* rhombohedral Cl6 Pb1 Rb2 Zn1 (space group R$\bar{3}$): r²SCAN+rVV10 electron effective mass 0.42 electron masses